Computed values

We ran r2SCAN+rVV10 on UIr3B2 (space group P6/mmm) and found that its density is 17.26 g cm⁻³, its E_hull (compound itself excluded from the hull) is -36 meV atom⁻¹, its energy of cohesion is 7.49 eV atom⁻¹ and its electronic density of states at the Fermi level N(EF) is 0.46 per eV per atom.
When Sc2TeS2 (space group Immm) is calculated with r²SCAN, the density is 3.71 g cm⁻³, the E_hull (compound itself excluded from the hull) is 20 meV atom⁻¹ and the energy of cohesion is 5.17 eV atom⁻¹.
We ran vdW-DF3-opt2 on trigonal BiTeI (space group P3m1, #156) and found that its density is 6.78 g cm⁻³ and its E_hull (compound itself excluded from the hull) is -32 meV atom⁻¹. When BiTeI (P3m1) is measured, the density is 6.91 g/cm³ (experimental density).
We ran r²SCAN on monoclinic Re2O5 (space group P2/m, #10) (no spin) and found that its density is 8.61 g cm⁻³ and its electronic density of states at the Fermi level N(EF) is 0.239 per eV per atom. When Re2O5 (tetragonal) is measured, the density is 7 g/cm³.
When cubic B6Bi (space group Pm-3m, #221) is calculated with r²SCAN, the density is 6.09 g cm⁻³, the E_hull (compound itself excluded from the hull) is 370 meV atom⁻¹, the energy of cohesion is 5.24 eV atom⁻¹ and the electronic density of states at the Fermi level N(EF) is 0.28 per eV per atom.
We ran r²SCAN on CsAgZrTe3 (space group Cmcm) and found that its density is 5.77 g cm⁻³, its E_hull (compound itself excluded from the hull) is 33 meV atom⁻¹ and its energy of cohesion is 3.62 eV atom⁻¹.
We ran r2SCAN+rVV10 on monoclinic CsScSnSe4 (space group Pm, #6) and found that its density is 4.48 g cm⁻³, its E_hull (compound itself excluded from the hull) is 33 meV atom⁻¹ and its energy of cohesion is 4.01 eV atom⁻¹.
We ran rev-vdW-DF2 on monoclinic TaI2ClF6 (space group Cc, #9) and found that its density is 4.06 g cm⁻³ and its E_hull (compound itself excluded from the hull) is 20 meV atom⁻¹.
When cubic MgS (space group F-43m, #216) is calculated with r²SCAN, the density is 2.06 g cm⁻³ and the energy of cohesion is 3.98 eV atom⁻¹. In the lab, MgS (Fm-3m) shows a cohesive energy of 739 kJ/mol, or 3.83 eV per atom (heats of formation). In the lab, MgS (cubic, Fm-3m) shows a density of 2.68 g/cm³ (theoretical density).
When La(CO3)(OH) (space group P212121) is calculated with r2SCAN+rVV10, the density is 4.55 g cm⁻³, the E_hull (compound itself excluded from the hull) is -40 meV atom⁻¹ and the energy of cohesion is 6.07 eV atom⁻¹.
When tetragonal ThNI (space group P4/nmm, #129) is calculated with rev-vdW-DF2, the density is 7.96 g cm⁻³ and the E_hull (compound itself excluded from the hull) is -338 meV atom⁻¹.
We ran r²SCAN on trigonal ZrVSb (space group P-3m1, #164) (no spin) and found that its density is 7.59 g cm⁻³, its energy of cohesion is 4.61 eV atom⁻¹ and its electronic density of states at the Fermi level N(EF) is 1.264 per eV per atom.